First-principles data

formula  case  method  remark  result
SiH3SiH2 on iridium(111) with a Me-amd precoverage of 2.5 per nm²  1.61 nm² cell, Me-amd: N,N'-dimethylacetamidinate  rev-vdW-DF2  this method missed its lab check on clean surfaces; a bond is so stretched that an adsorbate may be little more than its pieces  formation energy (against SiH4(g) and H2(g)) -1.98 eV
O adatom on Rh(111) precovered with 9.9 O atoms per nm²  cell cross-section 1.01 nm^2  rev-vdW-DF2  this method missed its lab check on clean surfaces; the layer rearranges into a higher form than its reference, and a lower one may exist; the search may have missed a lower arrangement of the layer  formation energy (against H2O(g) and H2(g)) 1.39 eV; change in adsorption energy from the clean surface (positive if weaker) 1.18 eV